First-principles data

(101) monoclinic ScZr3N4 surface [C2/m, no. 12]
functional: DFT (r2SCAN)
surface energy: 1.6 J/m²

(111) cubic Sc4IrGa12 surface [Im-3m, no. 229]
functional: DFT (r2SCAN)
surface energy: 1.1 J/m²

(11-1) monoclinic Pb2SiSe4 surface [P2_1/c, no. 14]
functional: r2SCAN+rVV10
remark: perhaps lowered by a distortion
surface energy: 0.4 J/m²

(210) triclinic MnGa2 surface [P-1, no. 2]
functional: DFT (r2SCAN)
surface energy: 0.9 J/m²

(101) orthorhombic Co2Mn3O8 surface [Pmn2_1, no. 31]
functional: DFT (r2SCAN)
remark: may be polar
surface energy: 1.3 J/m²

BaRh5As3 [Cmcm], (001) surface
functional: DFT (r2SCAN)
surface energy: 1.2 J/m²

gasparite-(La) (LaAsO4), (011) surface
functional: DFT (r2SCAN)
surface energy: 0.6 J/m²

(301) tetragonal K2ZnSiTe4 surface [I-42m, no. 121]
functional: DFT (r2SCAN)
surface energy: 0.3 J/m²

Zr3TiPb2N2 [P3m1], (0001) surface
functional: DFT (r2SCAN)
surface energy: 1.4 J/m²

La2Ru [Pnma], (110) surface
functional: DFT (r2SCAN)
surface energy: 0.8 J/m²

Zr2Si [I4/mcm], (001) surface
functional: DFT (r2SCAN)
surface energy: 2.1 J/m²

(100) monoclinic Li3CuV4O12 surface [C2, no. 5]
functional: DFT (r2SCAN)
remark: perhaps lowered by a distortion
surface energy: 0.6 J/m²

(100) tetragonal FeZrSbO6 surface [P4_2nm, no. 102]
functional: r2SCAN+U
surface energy: 1.3 J/m²

(041) orthorhombic Y3Fe2Si3 surface [Cmcm, no. 63]
functional: DFT (r2SCAN)
surface energy: 1.3 J/m²

(211) orthorhombic CaO3 surface [Aea2, no. 41]
functional: DFT (r2SCAN)
remark: may be polar
surface energy: 1.0 J/m²

(001) tetragonal Ba3Al2O5F2 surface [I4/mmm, no. 139]
functional: DFT (r2SCAN)
surface energy: 0.3 J/m²

(110) tetragonal BeAl2S4 surface [I-42m, no. 121]
functional: DFT (r2SCAN)
surface energy: 0.7 J/m²

SnI2Br2 [C2/c], (30-2) surface
functional: r2SCAN+rVV10
surface energy: 0.1 J/m²

(211) cubic Y4AuGa12 surface [Im-3m, no. 229]
functional: DFT (r2SCAN)
surface energy: 1.1 J/m²

TiTa2Fe8Al [P3m1], (01-13) surface
functional: DFT (r2SCAN)
surface energy: 2.6 J/m²

(10-11) hexagonal Hf5AgSn3 surface [P6_3/mcm, no. 193]
functional: DFT (r2SCAN)
remark: perhaps lowered by a distortion
surface energy: 1.5 J/m²

(0001) alpha-Fe2O3 surface
functional: DFT (r2SCAN)
surface energy: 1.3 J/m²
measured: Fe2O3 (R-3c): mean surface energy 1.357 J/m²

(331) cubic Mn2FeSi surface [F-43m, no. 216]
functional: DFT (r2SCAN)
surface energy: 2.2 J/m²

(001) tetragonal CdIn2GeN4 surface [I-42m, no. 121]
functional: DFT (r2SCAN)
remark: may be polar
surface energy: 1.9 J/m²